| crystal | system | functional | remark | result |
|---|---|---|---|---|
| amorphous InGaZnO4 of low density (5.53 g/cm³) | In atom (bonded to 5 O at 2.08 to 2.14 Å), defect-free, quenched sample 2 | LAK on r²SCAN geometries | such values missed their lab check, which had only other elements; a learned potential made the glass | ¹¹⁵In NMR quadrupolar coupling parameter C_Q -207 MHz |
| amorphous In-Ga-Zn-O (In:Ga:Zn = 5:1:6) | In atom (bonded to 4 O; 3.77 Å from the defect) at interstitial H (charge +1; as a hydroxyl; nearest metals In at 2.5 Å, In at 2.7 Å, In at 2.7 Å, Zn at 2.8 Å and Zn at 3.0 Å) | LAK on r²SCAN geometries | such values missed their lab check, which had only other elements; a learned potential made the glass | ¹¹⁵In NMR quadrupolar coupling parameter C_Q 302 MHz |
| amorphous In-Ga-Zn-O (In:Ga:Zn = 10:1:1) | In atom (bonded to 7 O; to 5 O without the defect; 3.96 Å from the defect) at an O vacancy holding two H (charge 0; as two H on metals; the missing O was bonded to 3 In and 1 Zn; nearest metals In at 2.1 Å, In at 2.2 Å, Zn at 2.3 Å, In at 3.1 Å and In at 3.2 Å) | r2SCAN | such values missed their lab check, which had only other elements; a learned potential made the glass; the sign means little, as η is near 1 | ¹¹⁵In NMR quadrupolar coupling parameter C_Q -176 MHz; η_Q 0.98 |
| amorphous In-Ga-Zn-O (In:Ga:Zn = 2:1:1) | In atom (bonded to 5 O; to 6 O without the defect; 2.62 Å from the defect) at an O vacancy holding one H (charge +1; as H on metal; the missing O was bonded to 3 In and 1 Zn; nearest metals Zn at 1.9 Å, In at 2.2 Å, In at 2.4 Å, In at 2.6 Å and In at 3.5 Å) | HSE06 on r²SCAN geometries | such values missed their lab check, which had only other elements; a learned potential made the glass | ¹¹⁵In NMR quadrupolar coupling parameter C_Q 280 MHz |
| amorphous indium gallium oxide with an atomic In:Ga ratio of 3:1 | In atom (bonded to 6 O; 3.88 Å from the defect) at interstitial H (charge -1; as a hydroxyl; nearest metals In at 2.6 Å, In at 2.6 Å, In at 2.6 Å, In at 2.8 Å and In at 3.1 Å) | HSE06 on r²SCAN geometries | such values missed their lab check, which had only other elements; a learned potential made the glass; it may ionize in a larger cell; metals trap two of the electrons, and in HSE06 such forms are almost never as stable as charge +1; includes a lasting rearrangement of the glass | ¹¹⁵In NMR quadrupolar coupling parameter C_Q -81 MHz |
| amorphous indium gallium oxide with an atomic In:Ga ratio of 2:1 | In atom (bonded to 5 O; 3.98 Å from the defect) at an O vacancy holding two H (charge 0; as two H on metals; the missing O was bonded to 4 In; nearest metals In at 2.1 Å, In at 2.2 Å, In at 2.6 Å, In at 2.6 Å and In at 3.5 Å) | LAK on r²SCAN geometries | such values missed their lab check, which had only other elements; a learned potential made the glass | ¹¹⁵In NMR quadrupolar coupling parameter C_Q 273 MHz |
| glassy In2O3 | In atom (bonded to 5 O; 3.03 Å from the defect) at an O vacancy (charge 0; the missing O was bonded to 4 In; nearest metals In at 1.8 Å, In at 2.2 Å, In at 2.9 Å, In at 3.0 Å and In at 3.1 Å) | r2SCAN | such values missed their lab check, which had only other elements; a learned potential made the glass; it may ionize in a larger cell; includes a lasting rearrangement of the glass; the sign means little, as η is near 1 | ¹¹⁵In NMR quadrupolar coupling parameter C_Q -339 MHz; η_Q 0.91 |
| amorphous In-Ga-Zn-O (In:Ga:Zn = 4:1:1) | In atom (bonded to 6 O at 2.11 to 2.45 Å), quenched, defect-free, sample ID 3 | LAK on r²SCAN geometries | such values missed their lab check, which had only other elements; a learned potential made the glass | ¹¹⁵In NMR quadrupolar coupling parameter C_Q 286 MHz |
| amorphous In-Ga-Zn-O (In:Ga:Zn = 3:1:2) | In atom (bonded to 6 O at 2.14 to 2.25 Å), quenched, defect-free, sample ID 3 | r²SCAN with semicore states | such values missed their lab check, which had only other elements; a learned potential made the glass | ¹¹⁵In NMR quadrupolar coupling parameter C_Q 188 MHz |
| amorphous indium zinc oxide with an atomic In:Zn ratio of 1:1 | In atom (bonded to 5 O; 3.90 Å from the defect) at an O vacancy (charge +2; the missing O was bonded to 1 In and 3 Zn; nearest metals Zn at 2.3 Å, Zn at 2.3 Å, Zn at 2.5 Å, In at 2.5 Å and Zn at 3.0 Å) | r2SCAN | such values missed their lab check, which had only other elements; a learned potential made the glass | ¹¹⁵In NMR quadrupolar coupling parameter C_Q 121 MHz; η_Q 0.81 |
| amorphous In-Ga-Zn-O (In:Ga:Zn = 5:1:3) | In atom (bonded to 6 O; to 5 O without the defect; 2.60 Å from the defect) at an O vacancy (charge +2; the missing O was bonded to 3 In and 1 Ga; nearest metals In at 2.3 Å, In at 2.3 Å, Ga at 2.5 Å, In at 2.6 Å and In at 3.4 Å) | HSE06 on r²SCAN geometries | such values missed their lab check, which had only other elements; a learned potential made the glass | ¹¹⁵In NMR quadrupolar coupling parameter C_Q -250 MHz |
| amorphous In-Ga-Zn-O (In:Ga:Zn = 1:1:4) | In atom (bonded to 5 O at 2.08 to 2.23 Å), quenched, defect-free, sample ID 1 | r2SCAN | such values missed their lab check, which had only other elements; a learned potential made the glass | ¹¹⁵In NMR quadrupolar coupling parameter C_Q 163 MHz; η_Q 0.87 |
| amorphous In-Ga-Zn-O (In:Ga:Zn = 2:3:1) | In atom (neighbours O at 2.04, 2.16, 2.24, 2.28 and 2.39 Å; nearest metal Zn at 3.24 Å; 3.01 Å from the defect) at interstitial H (charge +1; as a hydroxyl; nearest metals Ga at 2.6 Å, In at 2.6 Å, Ga at 2.7 Å, In at 2.8 Å and In at 3.0 Å) | LAK on r²SCAN geometries | such values missed their lab check, which had only other elements; a learned potential made the glass | ¹¹⁵In NMR quadrupolar coupling parameter C_Q 262 MHz; η_Q 0.13 |
| amorphous In-Ga-Zn oxide (In:Ga:Zn = 2:2:1) | In atom (bonded to 5 O at 2.05 to 2.43 Å), defect-free, quenched sample 7 | r²SCAN with semicore states | such values missed their lab check, which had only other elements; a learned potential made the glass | ¹¹⁵In NMR quadrupolar coupling parameter C_Q 265 MHz |
| amorphous In-Ga-Zn-O (In:Ga:Zn = 2:1:3) | In atom (bonded to 5 O at 2.07 to 2.20 Å) (the higher in coupling of 2 such), quenched, defect-free, sample ID 2 | r2SCAN | such values missed their lab check, which had only other elements; a learned potential made the glass | ¹¹⁵In NMR quadrupolar coupling parameter C_Q 179 MHz; η_Q 0.66 |
| amorphous indium zinc oxide with an atomic In:Zn ratio of 1:3 | In atom (bonded to 5 O; 2.79 Å from the defect) at interstitial H (charge -1; as a hydroxyl; nearest metals Zn at 2.6 Å, In at 2.7 Å, In at 2.8 Å, Zn at 2.9 Å and Zn at 2.9 Å) | HSE06 on r²SCAN geometries | such values missed their lab check, which had only other elements; a learned potential made the glass; it may ionize in a larger cell; metals trap two of the electrons, and in HSE06 such forms are almost never as stable as charge +1 | ¹¹⁵In NMR quadrupolar coupling parameter C_Q 84 MHz |
| amorphous In-Ga-Zn-O (In:Ga:Zn = 3:1:1) | In atom (bonded to 6 O at 2.10 to 2.28 Å), quenched, defect-free, sample ID 3 | LAK on r²SCAN geometries | such values missed their lab check, which had only other elements; a learned potential made the glass | ¹¹⁵In NMR quadrupolar coupling parameter C_Q -210 MHz |
| amorphous In-Ga-Zn-O (In:Ga:Zn = 4:2:3) | In atom (bonded to 7 O; to 6 O without the defect; 3.31 Å from the defect) at interstitial H (charge -1; as a hydroxyl; nearest metals Ga at 2.4 Å, Zn at 2.5 Å, Ga at 2.8 Å, Ga at 2.9 Å and In at 3.0 Å) | r2SCAN | such values missed their lab check, which had only other elements; a learned potential made the glass; it may ionize in a larger cell; metals trap two of the electrons, and in HSE06 such forms are almost never as stable as charge +1; includes a lasting rearrangement of the glass | ¹¹⁵In NMR quadrupolar coupling parameter C_Q -225 MHz; η_Q 0.75 |
| amorphous indium gallium oxide with an atomic In:Ga ratio of 1:5 | In atom (bonded to 5 O and 1 H; to 6 O without the defect; 2.01 Å from the defect) at an O vacancy holding two H (charge 0; as two H on metals; the missing O was bonded to 1 In and 3 Ga; nearest metals Ga at 2.1 Å, Ga at 2.1 Å, In at 2.3 Å, Ga at 2.8 Å and In at 3.5 Å) | LAK on r²SCAN geometries | such values missed their lab check, which had only other elements; a learned potential made the glass | ¹¹⁵In NMR quadrupolar coupling parameter C_Q -139 MHz |
| amorphous In-Ga-Zn oxide (In:Ga:Zn = 1:2:1) | In atom (bonded to 5 O at 2.07 to 2.19 Å), defect-free, quenched sample 2 | LAK on r²SCAN geometries | such values missed their lab check, which had only other elements; a learned potential made the glass | ¹¹⁵In NMR quadrupolar coupling parameter C_Q -217 MHz |
| amorphous indium zinc oxide with an atomic In:Zn ratio of 1:2 | In atom (bonded to 5 O; 3.91 Å from the defect) (the lower in coupling of 2 such) at an O vacancy (charge 0; the missing O was bonded to 2 In and 3 Zn; nearest metals Zn at 2.0 Å, In at 2.0 Å, Zn at 2.1 Å, In at 2.2 Å and Zn at 2.5 Å) | r2SCAN | such values missed their lab check, which had only other elements; a learned potential made the glass; it may ionize in a larger cell | ¹¹⁵In NMR quadrupolar coupling parameter C_Q -197 MHz; η_Q 0.55 |